{"compound": "Si dangling-bond centre with three Si neighbours near the interface of SiO2 and Si0.75Ge0.25(001) strained to Si", "system": "0.8 Å into the Si0.75Ge0.25 from interface 2, total charge 0, reaction: Si-F → bare Si + F in a nearby bond", "method": "RPBE + transition-state theory with a kT/h prefactor", "remark": "one path at one site in one model; the bonds that change differ from those named; not checked against measurements", "log10 of the forward rate per second (at 125 °C)": -15.3, "log10 of the forward rate per second (at 400 °C)": -3.5}